We ran LDA on a neutral Ga-on-In antisite (next to 1 Ga, 2 Se and 1 Te) in a sheet of In2Ga4Te5Se (36-atom cell) (remark: doubtful) and found that its valence band maximum below the vacuum level is 5.31 eV.
We ran BEEF-vdW on a (100) slab of BaGeLi2O4 (I-42m) (thickness t = 10.8 Å) and found that its valence band maximum below the vacuum level is 6.06 eV.
We ran r²SCAN+D4+SOC on a (101) slab of BrSbSr2 (I41/amd) (thickness t = 17.5 Å) and found that its valence band maximum below the vacuum level is 2.95 eV.
When a (001) slab of orthorhombic AgCl2Cs (thickness t = 8.3 Å) is calculated with LDA, the valence band maximum below the vacuum level is 5.73 eV.
When an atomically thin sheet of BiI2O2Y is calculated with rMS-RPBEl (remark: doubtful), the valence band maximum below the vacuum level is 6.22 eV.
When a (100) surface slab of CaRbSb (approx. thickness 11 Å, Sr instead of the outermost Ca) is calculated with GGA-PBEsol, the valence band maximum below the vacuum level is 2.95 eV.
When the (0001) surface of MgMn2F6 (R-3) (10.1 Å film) is calculated with r²SCAN+rVV10, the valence band maximum below the vacuum level is 6.45 eV.
When a (010) film of SrNiF4 (about 7 Å thick (on the ordered crystal's own axes)) is calculated with r²SCAN (remark: not the ground state), the valence band maximum below the vacuum level is 6.56 eV.
We ran N12 on a (110) slab of lutetium niobate (C2/m) (thickness t = 11.3 Å) and found that its valence band maximum below the vacuum level is 6.46 eV.
When an atomically thin sheet of ordered InSe0.5S0.5 (P63mc) (1 monolayer) is calculated with r²SCAN+D3(BJ) (remark: doubtful), the valence band maximum below the vacuum level is 6.52 eV.
When the (100) surface of Pb3S2Se (P21/m) (14.6 Å film) is calculated with GGA-PBEsol, the valence band maximum below the vacuum level is 4.66 eV.
When a (010) slab of Au2PRbSe4 (I222) (thickness t = 12.0 Å) is calculated with GAM, the valence band maximum below the vacuum level is 5.17 eV.